[rev-vdW-DF2] trigonal Ag4Ga4SSe7 (P3m1), pressurized to 2 GPa: density of states within about 0.4 eV of the Fermi energy = 0.523 states/eV per atom
[r2SCAN meta-GGA] trigonal Ag5SnPbO6 (P312), -2.25% axial strain along [11-20] at fixed cross-section: density of states within about 0.4 eV of the Fermi energy = 0.117 states/eV per atom
[r2SCAN meta-GGA] orthorhombic Zr2WVO8 (Cmmm), -0.5% equibiaxial strain in (001): density of states within about 0.4 eV of the Fermi energy = 0.302 states/eV per atom, spin polarization P close to the Fermi level = 70.65 %, maximum local spin moment = 1.925 μ_B, strain energy = 0.675 meV/atom, average in-plane stress (tensile positive) = -1.741 GPa
[PW91] monoclinic Hf8Si7Ge (C2/m): density of states within about 0.4 eV of the Fermi energy = 0.449 states/eV per atom
[DFT (PBE)] tetragonal HfV2H4 (I4_1/a), +2% equibiaxial strain in (100): density of states within about 0.4 eV of the Fermi energy = 0.501 states/eV per atom, strain energy = 4.641 meV/atom, average in-plane stress (tensile positive) = 4.615 GPa
[DFT-LDA] orthorhombic Ti3W2VN6 (Amm2), pressurized to 6 GPa: density of states within about 0.4 eV of the Fermi energy = 0.401 states/eV per atom
[DFT (PBE)] ZnCuIn4O8 (F-43m): density of states within about 0.4 eV of the Fermi energy = 0.256 states/eV per atom, spin polarization P close to the Fermi level = -77.58 %, maximum local spin moment = 0.593 μ_B
[DFT (PBEsol)] trigonal Ag5Pb2O6 (P-31m), shear strain of +2.25% between the [0001] and [11-20] directions: density of states within about 0.4 eV of the Fermi energy = 0.110 states/eV per atom, strain energy = 0.199 meV/atom, tangential stress = 0.188 GPa
[DFT (PBEsol)] monoclinic Co5Pt3Pd2 (P2/m), ferromagnetic configuration: density of states within about 0.4 eV of the Fermi energy = 1.207 states/eV per atom, spin polarization P close to the Fermi level = -61.69 %, maximum local spin moment = 1.839 μ_B
[WC] rhombohedral CsGa7 (R-3m), +2% [0001] uniaxial strain: density of states within about 0.4 eV of the Fermi energy = 0.210 states/eV per atom
[DFT (PBEsol)] hexagonal Mo3ReS8 (P-6m2): density of states within about 0.4 eV of the Fermi energy = 0.252 states/eV per atom
[DFT (PBE)] orthorhombic ZrTi2N3 (Cmcm): density of states within about 0.4 eV of the Fermi energy = 0.406 states/eV per atom
[rev-vdW-DF2] monoclinic FeNbO2Se2 (P2/m), ferromagnetic configuration: density of states within about 0.4 eV of the Fermi energy = 0.613 states/eV per atom, spin polarization P close to the Fermi level = -30.81 %, maximum local spin moment = 2.857 μ_B
[rSCAN] orthorhombic HfNb3O8 (Immm), pressurized to 12 GPa: density of states within about 0.4 eV of the Fermi energy = 0.416 states/eV per atom
[DFT (PBEsol)] tetragonal BaSrNiAsO6 (P4/nmm) (remark: doubtful): density of states within about 0.4 eV of the Fermi energy = 0.426 states/eV per atom
[DFT (PBEsol)] orthorhombic TiV2NbO8 (Cmmm): density of states within about 0.4 eV of the Fermi energy = 0.447 states/eV per atom, spin polarization P close to the Fermi level = 84.68 %